Simulation summary

- clean (100) surface of silicon with buckled dimers in a p(2×2) arrangement, one impact of a neutral 12 eV He atom, normally incident, aimed 1.79 Å from a top-layer Si atom and 0.84 Å from one 1.4 Å deep, substrate temperature 0 K, depths relative to the highest substrate atom, negative above it: r2SCAN molecular dynamics (remark: one trajectory, not a mean) projectile nearest-neighbour distance after 0.5 fs 3.01 Å, projectile nearest-neighbour distance after 3.3 fs 2.52 Å, projectile nearest-neighbour distance after 6 fs 2.13 Å, projectile nearest-neighbour distance after 8.9 fs 1.92 Å, projectile nearest-neighbour distance after 11.9 fs 1.57 Å, projectile nearest-neighbour distance after 15.2 fs 1.32 Å
- clean monoclinic HfO2(-111) surface, one impact of a neutral 35 eV Ar atom, incident along the normal, aimed at a point 0.1 Å from the highest atom, which is O, on a line that passes 0.10 Å from O at the top and 1.82 Å from Hf 0.9 Å below the top, slab at 0 K, depths below the host's highest atom, negative above it: r2SCAN molecular dynamics (remark: one trajectory, not a mean) projectile nearest-neighbour distance after 57.4 fs 2.52 Å, projectile nearest-neighbour distance after 98 fs 2.89 Å, projectile nearest-neighbour distance after 137.3 fs 2.99 Å, projectile nearest-neighbour distance after 171 fs 3.43 Å, projectile nearest-neighbour distance after 205.6 fs 3.78 Å
- graphite (0001) substrate, one impact of a neutral 5 eV Ar atom, incident angle 60° (0° = normal), undeflected path 1.62 Å from one C and 0.99 Å from a second, both in the top layer, sample at 0 K, depths referenced to the topmost host atom, negative outward: r2SCAN molecular dynamics (remark: one trajectory, not a mean) projectile nearest-neighbour distance after 88.4 fs 2.76 Å, projectile nearest-neighbour distance after 104 fs 2.99 Å, projectile nearest-neighbour distance after 119.6 fs 3.17 Å, projectile nearest-neighbour distance after 150.7 fs 3.48 Å, projectile nearest-neighbour distance after 166.3 fs 3.65 Å
- pristine Pt(111), one impact of a neutral 6.8 eV Xe atom, incident at 30° from the normal, on a line that passes 0.39 Å from Pt at the top and 0.99 Å from Pt 2.3 Å below the top, slab at 0 K, depths below the host's highest atom, negative above it: r2SCAN molecular dynamics (remark: one trajectory, not a mean) projectile nearest-neighbour distance after 130.6 fs 2.70 Å, projectile nearest-neighbour distance after 172.6 fs 3.50 Å, projectile nearest-neighbour distance after 208.6 fs 3.93 Å, projectile nearest-neighbour distance after 244.6 fs 4.35 Å, projectile nearest-neighbour distance after 280.6 fs 4.79 Å
- pristine W(100), one impact of a neutral 8 eV He atom, normally incident, aimed 0.70 Å from a top-layer W atom and 1.57 Å from one 1.5 Å deep, substrate temperature 0 K, depths relative to the highest substrate atom, negative above it: r2SCAN molecular dynamics (remark: one trajectory, not a mean) projectile nearest-neighbour distance after 19.9 fs 2.02 Å, projectile nearest-neighbour distance after 23.6 fs 2.35 Å, projectile nearest-neighbour distance after 30.6 fs 2.52 Å, projectile nearest-neighbour distance after 37.5 fs 3.28 Å, projectile nearest-neighbour distance after 44.3 fs 3.61 Å, projectile nearest-neighbour distance after 51.1 fs 3.93 Å
- single-layer MoS2 nanosheet, one impact of a neutral 15 eV Ar atom, perpendicular impact on a slab at 0 K, lateral offsets of 1.44 and 1.89 Å from two uppermost S atoms, depth positive below the highest host atom and negative above: r2SCAN molecular dynamics (remark: one trajectory, not a mean) projectile nearest-neighbour distance after 1.3 fs 3.73 Å, projectile nearest-neighbour distance after 8.9 fs 3.14 Å, projectile nearest-neighbour distance after 16.6 fs 2.59 Å, projectile nearest-neighbour distance after 24.8 fs 2.15 Å, projectile nearest-neighbour distance after 32.7 fs 2.01 Å, projectile nearest-neighbour distance after 38 fs 2.09 Å
- restructured variant of non-crystalline Si3N4 carrying both NH and F, one impact of a neutral 50 eV Ar atom, incident along the normal, on a line that passes 1.77 Å from H 0.7 Å above the top and 1.30 Å from N at the top, slab at 0 K, depths below the host's highest atom, negative above it: r2SCAN molecular dynamics (remark: one trajectory, not a mean; a learned potential made the glass) projectile nearest-neighbour distance after 25 fs 1.52 Å, projectile nearest-neighbour distance after 33.1 fs 1.96 Å, projectile nearest-neighbour distance after 58.3 fs 2.00 Å, projectile nearest-neighbour distance after 100.8 fs 2.27 Å, projectile nearest-neighbour distance after 157.3 fs 2.73 Å, projectile nearest-neighbour distance after 190.2 fs 3.42 Å
- rearranged form of amorphous SiO2 with F, one impact of a neutral 15 eV Ar atom, θ = 0° from the surface normal, impact parameter b = 0.56 Å (F, depth 1.4 Å) and 0.92 Å (Si, depth 2.3 Å), T_slab = 0 K, depth = 0 at the topmost host atom, negative above: r2SCAN molecular dynamics (remark: one trajectory, not a mean; a learned potential made the glass) projectile nearest-neighbour distance after 72.4 fs 2.51 Å, projectile nearest-neighbour distance after 98.1 fs 2.75 Å, projectile nearest-neighbour distance after 218.1 fs 3.23 Å, projectile nearest-neighbour distance after 344.1 fs 3.29 Å, projectile nearest-neighbour distance after 470.1 fs 3.19 Å, projectile nearest-neighbour distance after 596.1 fs 3.48 Å
- pristine Cu(111), one impact of a neutral 15 eV Ar atom, perpendicular impact on a slab at 0 K, lateral offsets of 0.71 and 1.90 Å from two uppermost Cu atoms, depth positive below the highest host atom and negative above: r2SCAN molecular dynamics (remark: one trajectory, not a mean) projectile nearest-neighbour distance after 53 fs 2.04 Å, projectile nearest-neighbour distance after 70.6 fs 2.38 Å, projectile nearest-neighbour distance after 86.8 fs 2.91 Å, projectile nearest-neighbour distance after 102.3 fs 3.43 Å, projectile nearest-neighbour distance after 117.5 fs 3.76 Å, projectile nearest-neighbour distance after 132.7 fs 4.17 Å
- pristine Mo(110), one impact of a neutral 35 eV Ar atom, normally incident, aimed 0.87 Å from a top-layer Mo atom and 0.84 Å from one 2.1 Å deep, substrate temperature 0 K, depths relative to the highest substrate atom, negative above it: r2SCAN molecular dynamics (remark: one trajectory, not a mean) projectile nearest-neighbour distance after 1 fs 4.21 Å, projectile nearest-neighbour distance after 6 fs 3.58 Å, projectile nearest-neighbour distance after 11 fs 2.95 Å, projectile nearest-neighbour distance after 16 fs 2.34 Å, projectile nearest-neighbour distance after 21.3 fs 1.77 Å, projectile nearest-neighbour distance after 26.4 fs 1.52 Å